When MgNaAgSnS4 (I-4) (uniaxially strained by +2.4% along [001], zero transverse strain) is calculated with DFT-r2SCAN, the mean nearest-neighbour (NN) spacing is 2.487 Å, the min. S–1NN distance is 2.419 Å and the longest S bond length in the first coordination shell is 2.713 Å.